compound; symmetry; system; method; result
wurtzite AlN; P63mc; B on Al's site next to Be on Al's site; r²SCAN; transition level ε(0/-) measured from the VBM 0.98 eV
GaN (gallium nitride); -; Cd_Ga-In_Ga complex; r²SCAN; "transition level ε(+/0) measured from the VBM -0.10 eV; transition level ε(0/-) measured from the VBM 0.27 eV"